At the r²SCAN level, an added carbon atom in amorphous Ir45Ta55 (one supercell, lowest-energy site, neighbors Ta 2.09, Ta 2.11, Ta 2.16, Ta 2.20, Ta 2.27, Ta 2.34 Å) (remark: a learned potential made the glass) shows a vibrational frequency of C in the fixed host (lowest of three modes) of 518 cm⁻¹, a vibrational frequency of C in the fixed host (middle of three modes) of 586 cm⁻¹ and a vibrational frequency of C in the fixed host (highest of three modes) of 749 cm⁻¹.